hexagonal Sc6IrGe2 (P-62m, #189) by r2SCAN → resistivity times mean free path along worst axis 47.6 ×10⁻¹⁶ Ω m², spin polarisation of current 28 %
rhombohedral ordered Hf0.25Zr0.75Mn2 (R3m, #160) by r2SCAN → resistivity times mean free path along worst axis 28.7 ×10⁻¹⁶ Ω m², spin polarisation of current -4 %
Zr2Rh2Ga3 (C2/m) by r2SCAN → resistivity times mean free path along worst axis 31.1 ×10⁻¹⁶ Ω m²
orthorhombic CsPdNpSe3 (Cmcm, #63) by r²SCAN+rVV10 → resistivity times mean free path along worst axis 944 ×10⁻¹⁶ Ω m², spin polarisation of current 34 %
tetragonal Hf3CuZn12 (P4/mmm, #123) by r2SCAN → resistivity times mean free path along worst axis 31.8 ×10⁻¹⁶ Ω m²
tetragonal CaZrPt2 (P4/mmm, #123) by r2SCAN → resistivity times mean free path along worst axis 12.9 ×10⁻¹⁶ Ω m²
Cr4MnGa (C2/m) by r2SCAN → resistivity times mean free path along worst axis 21.6 ×10⁻¹⁶ Ω m²
monoclinic PtSn2Bi2Se2 (C2/m, #12) by r²SCAN+rVV10 → resistivity times mean free path along worst axis 57.2 ×10⁻¹⁶ Ω m²
tetragonal SrPd4Sn2 (P4_2/mnm, #136) by r2SCAN → resistivity times mean free path along worst axis 15.7 ×10⁻¹⁶ Ω m²
hexagonal La5Sn3Br (P6_3/mcm, #193) by r2SCAN → resistivity times mean free path along worst axis 100 ×10⁻¹⁶ Ω m², spin polarisation of current 93 %
Sc2V2C3 (C2/m) by r2SCAN → resistivity times mean free path along worst axis 32.1 ×10⁻¹⁶ Ω m²
Pd5In3 (Pbam) by r2SCAN → resistivity times mean free path along worst axis 17.4 ×10⁻¹⁶ Ω m²